Rb2ThIrO6 (P63mc)
functional: r²SCAN
volume: 17 Å^3/atom

Nb2MoZn6 (R-3m)
functional: r²SCAN
ΔE_f: -0.2 eV atom⁻¹

Ta3SiBi2 (P4/nmm)
functional: r2SCAN+rVV10
ρ: 12.41 g cm⁻³
signed distance to the hull of all other phases (positive above): 296 meV/atom
cohesive energy (E_coh): 5.85 eV atom⁻¹
DOS at E_F: 0.43 per eV per atom

FeLi₂P₄O₁₂ (Pc)
functional: HSE06
remark: the magnetic order is undecided
magnetic moment per atom: 0.0 μB per atom

LiCu5Al6Te12 (C2)
functional: r²SCAN
shear modulus G: 24 GPa
Young's modulus (Y): 62 GPa

PdGeO4 (I41md)
functional: r²SCAN
magnetic moment per atom: 0.0 μB per atom

BiAuCs₂ (P4₂/m), (100) surface plane
functional: r²SCAN
remark: perhaps lowered by a distortion
surface energy per unit area: 0.2 J m-2

Al₉Fe₂₁O₄₀ (C2)
functional: r2SCAN+U
ρ: 4.75 g cm⁻³
signed distance to the hull of all other phases (positive above): 45 meV/atom

Ga₂Hf₂N (P3̄m1)
functional: r²SCAN
ρ: 10.89 g cm⁻³
signed distance to the hull of all other phases (positive above): 174 meV/atom
cohesive energy (E_coh): 5.53 eV atom⁻¹
DOS at E_F: 0.32 per eV per atom

SiP2O7 (Pa-3)
functional: r²SCAN
ρ: 2.99 g cm⁻³
signed distance to the hull of all other phases (positive above): 39 meV/atom
cohesive energy (E_coh): 5.60 eV atom⁻¹
experimental value: density 3.232 g/cm³ (cubic high-temperature form, X-ray density, X-ray powder diffraction)

In₂Fe₄NaSbO₁₂ (Pmna)
functional: r2SCAN+U
maximum magnetic moment on an individual atom: 3.83 Bohr magnetons
magnetization: 0.00 T
ferromagnetic stabilization energy relative to the lowest competing magnetic order: -194 meV per magnetic atom

Ca11La3Sm2O14 (P4mm)
functional: r2SCAN0
signed distance to the hull of all other phases (positive above): 43 meV/atom

Al₂MoTi₃ (Cmmm)
functional: r²SCAN
ΔE_f: -0.4 eV atom⁻¹

NiPtAl (Pnma)
functional: r²SCAN
shear modulus G: 62 GPa
Young's modulus (Y): 169 GPa

VAl₃O₇ (R3m), (112̄3) surface plane
functional: r²SCAN
remark: may be polar
surface energy per unit area: 1.5 J m-2

MnCa₂BaPHF₄ (P4/nmm), (104) surface plane
functional: r²SCAN
surface energy per unit area: 0.5 J m-2

Ni2SnRuO6 (P-1)
functional: r2SCAN+U+rVV10
volume: 11 Å^3/atom

Bi₂B₉S₉ (P1̄), without spin polarization
functional: r2SCAN+rVV10
ρ: 3.83 g cm⁻³
cohesive energy (E_coh): 4.87 eV atom⁻¹
DOS at E_F: 0.003 per eV per atom

Cu₄TeSe₅ (Pmmn), (100) surface plane
functional: r²SCAN
work function: 5.3 eV

BiCrGeO5 (C2/c)
functional: r2SCAN+U+rVV10
volume: 12 Å^3/atom

MoGa₂O₆ (P2₁/c)
functional: r²SCAN
volume: 11 Å^3/atom

perovskite MgGeO3 (Pnma)
functional: r²SCAN
magnetic moment per atom: 0.0 μB per atom

Cu₂PdSb₂ (P6₃/mmc)
functional: r2SCAN+rVV10
volume: 18 Å^3/atom

Mo₂Mg₃O₆ (C2/m)
functional: r2SCAN+U
magnetic moment per atom: 0.0 μB per atom